crystal & space group & method & remark & alloy formation enthalpy from the Cmc21 parent compounds BaCaSnAs2 and BaCaSnP2 [meV atom⁻¹] \\
\hline
orthorhombic AsBaCaPSn & Cmc2_1 & HSE06 & - & 12.18 \\
monoclinic AsBa2Ca2P3Sn2 & Cm & LDA & doubtful: it includes the strain energy of another functional's geometry & 6.929 \\
monoclinic As3Ba2Ca2PSn2 & Cm & LDA & doubtful: it includes the strain energy of another functional's geometry & 6.560 \\